Simulation summary

We ran r²SCAN on Al5Ag (100) in C2/m (21.2 Å thick film) (remark: doubtful) and found that its density of states within about 0.2 eV of the Fermi level is 0.362 states/eV per atom.

When VNb2CN2 (110) in I4/mmm (6.5 Å thick film) is calculated with r²SCAN, the density of states within about 0.2 eV of the Fermi level is 0.628 states/eV per atom.

We ran PBE on the (10-11) surface of Ni2Cu3 in R-3m (4.4 Å film) and found that its density of states within about 0.2 eV of the Fermi level is 0.963 states/eV per atom, its spin polarisation near the Fermi level is -56.86 % and its largest spin moment on one atom is 0.561 μB.

When AlAgRhRu (110) in F-43m (8.7 Å thick film) is calculated with PW91, the density of states within about 0.2 eV of the Fermi level is 1.441 states/eV per atom.

When NiAs-type SnAu (10-10) (11.5 Å thick film) is calculated with PBE, the density of states within about 0.2 eV of the Fermi level is 0.524 states/eV per atom.

We ran PBE on W4Nb (010) in Fmmm (4.5 Å thick film) and found that its density of states within about 0.2 eV of the Fermi level is 1.044 states/eV per atom.

When ordered Zr0.5Ti0.5Si (100) in Pmn21 (3.7 Å thick film) is calculated with PBE, the density of states within about 0.2 eV of the Fermi level is 0.728 states/eV per atom.

When SnCdAg2 in P21/m is calculated with PBE, the density of states within about 0.2 eV of the Fermi level is 0.349 states/eV per atom.

When NbTiO4 (100) in I-4m2 (7.8 Å thick film) is calculated with PBE (remark: doubtful), the density of states within about 0.2 eV of the Fermi level is 0.278 states/eV per atom.

We ran r2SCAN+rVV10 on a freestanding sheet of WNbSe4 in C2/m (1 layer thick) and found that its density of states within about 0.2 eV of the Fermi level is 0.529 states/eV per atom.

When pyrite-type PdSe2 (001) (15.8 Å thick film) is calculated with PBEsol, the density of states within about 0.2 eV of the Fermi level is 0.568 states/eV per atom.

We ran PBEsol on Bi2Sn6AuPd in P2 (remark: doubtful) and found that its density of states within about 0.2 eV of the Fermi level is 0.385 states/eV per atom.

We ran revPBE on CdSiP2 in R3m and found that its density of states within about 0.2 eV of the Fermi level is 0.262 states/eV per atom and its mean Fermi velocity is 3.492 10⁵ m/s.

We ran r²SCAN on the (100) surface of Hf2Al3 in Fdd2 (4.7 Å film) and found that its density of states within about 0.2 eV of the Fermi level is 0.750 states/eV per atom.

When ordered In0.5Ga0.5Sb (010) in Cm (8.7 Å thick film) is calculated with PBEsol (remark: doubtful), the density of states within about 0.2 eV of the Fermi level is 0.325 states/eV per atom.

When MoWTa (110) in Fmm2 (5.3 Å thick film) is calculated with PBE, the density of states within about 0.2 eV of the Fermi level is 1.087 states/eV per atom.

When CdTi (100) in P4/nmm (8.6 Å thick film) is calculated with PW91, the density of states within about 0.2 eV of the Fermi level is 1.073 states/eV per atom.

We ran r²SCAN on Sn3Y (111) in Pm-3m (8.0 Å thick film) (remark: doubtful) and found that its density of states within about 0.2 eV of the Fermi level is 0.315 states/eV per atom.

When beta-SrSi2 (100) (4.4 Å thick film) is calculated with rev-vdW-DF2 (remark: doubtful), the density of states within about 0.2 eV of the Fermi level is 0.659 states/eV per atom.

We ran PBEsol on hexagonal NiS (10-10) (8.8 Å thick film) and found that its density of states within about 0.2 eV of the Fermi level is 0.698 states/eV per atom.

When a (110)-cut slab of AlTi (≈10-Å-thick layer, film plane {100} in the underlying cubic frame) is calculated with LDA+SOC, the density of states within about 0.2 eV of the Fermi level is 0.920 states/eV per atom.

We ran PBEsol on Ag2SrSi2 (100) in I4/mmm (4.3 Å thick film) (remark: doubtful) and found that its density of states within about 0.2 eV of the Fermi level is 0.662 states/eV per atom.

We ran LDA on Zr3CN2 in P-3m1 and found that its density of states within about 0.2 eV of the Fermi level is 0.303 states/eV per atom.

We ran PBE on AlNi2Sb (110) in Pmm2 (9.6 Å thick film) and found that its density of states within about 0.2 eV of the Fermi level is 0.457 states/eV per atom.

We ran PBEsol on the (001) surface of rock-salt ScSe in Fm-3m (10.8 Å film) and found that its density of states within about 0.2 eV of the Fermi level is 0.642 states/eV per atom.

When LiInO (110) in P4/mmm (4.3 Å thick film) is calculated with PW91, the density of states within about 0.2 eV of the Fermi level is 0.212 states/eV per atom.

When ordered Sn0.5Si2.5C (010) in Cm (8.9 Å thick film) is calculated with r²SCAN, the density of states within about 0.2 eV of the Fermi level is 0.191 states/eV per atom.

When the (001) surface of ZrSi2 in Cmcm (7.3 Å film) is calculated with PBEsol (remark: doubtful), the density of states within about 0.2 eV of the Fermi level is 0.385 states/eV per atom.

When a (001)-cut slab of Fe2MgO3 (ca. 13 Å thick, outermost iron exchanged for cobalt) is calculated with PBE+D2, the density of states within about 0.2 eV of the Fermi level is 0.673 states/eV per atom, the spin polarisation near the Fermi level is -87.18 % and the largest spin moment on one atom is 3.437 μB.

When PdNi2Sb4 (001) in C2/m (10.6 Å thick film) is calculated with PBEsol, the density of states within about 0.2 eV of the Fermi level is 0.566 states/eV per atom.

When AlV2C MAX phase (10-10) (5.0 Å thick film) is calculated with PBE (remark: doubtful), the density of states within about 0.2 eV of the Fermi level is 0.665 states/eV per atom.

When a (0001) film of Ag (about 14 Å thick, with Cu for the outermost Ag) is calculated with PBE, the density of states within about 0.2 eV of the Fermi level is 0.321 states/eV per atom.